First-principles data

[GFN1-xTB (tight binding)] ordered Al₀.₁₂₅Ga₀.₈₇₅P₀.₂₅As₀.₇₅ (Cm, no. 8): volume = 23.3 Å³ per atom
[GGA-PBEsol] ordered Ge₀.₂₅Si₀.₇₅ (P2₁/m, no. 11), neutral germanium monovacancy (next to 3 Ge and 1 Si), Ge-rich case, periodic cell with 32 atoms (remark: doubtful: it includes the strain energy of another functional's geometry): formation energy = 2.45 eV
[r²SCAN] full-Heusler Co2ZrGa (Fm-3m), (110) surface, 6.3 Å film (remark: doubtful): work function = 3.98 eV
[r²SCAN] MgZnTe2 (P3m1), (11-20) surface, 8.8 Å film: mean distance to the nearest neighbour = 2.645 Å, distance between the film's outermost nuclei = 7.294 Å, shortest distance between two atoms = 2.572 Å
[MACE-MPA-0 (machine-learned potential)] MnTiSb2 (P-3m1): volume = 21.1 Å³ per atom
[rev-vdW-DF2] (101̄0) wurtzite AlAs surface (P6₃mc, no. 186), slab thickness = 6.9 Å (remark: doubtful: it includes the strain energy of another functional's geometry): surface energy = 0.78 J/m²
[SevenNet-l3i5 (machine-learned potential)] AlF₃ (Pm3̄m, no. 221), neutral lithium interstitial, F-rich case, periodic cell with 32 atoms: formation energy = 0.05 eV
[GGA-PBE] fcc Al, substitutional tin impurity, on 1 of 27 sublattice sites (remark: doubtful): substitution energy = 0.97 eV
[GGA-PBE] ordered InSb₀.₇₅P₀.₂₅ (P4̄3m, no. 215): bulk modulus = 42 GPa
[r²SCAN+rVV10] SnPbZrTiO₆ (R3m, no. 160): elastic Debye temperature = 368.5 K
[PW91] (112̄0) PbSnSTe surface (R3m, no. 160), slab thickness = 6.6 Å (remark: doubtful: it includes the strain energy of another functional's geometry): surface energy = 0.34 J/m²
[r²SCAN] Cr (Im-3m), (111) surface, 6.5 Å film: mean distance to the nearest neighbour = 2.297 Å, distance between the film's outermost nuclei = 5.254 Å, shortest distance between two atoms = 2.213 Å
[DFT-LDA] Ga₅AlAs₆ (P3m1, no. 156), substitutional zinc impurity at the gallium site (site 2 of 5), on 1 of 15 sublattice sites (remark: doubtful: it includes the strain energy of another functional's geometry): substitution energy = 0.65 eV
[PBE+D3(BJ)] Sb₆SSe₂Te₆ (Cm, no. 8), sheet, number of layers: 2: cleavage energy = 0.49 J/m²
[SevenNet-0 (machine-learned potential)] BaPbHfSnO6 (I-4): volume = 14.4 Å³ per atom
[PBE+D3(BJ)] MoSeTe (R3m, no. 160), sheet, number of layers: 2 (remark: doubtful): electron affinity = 4.60 eV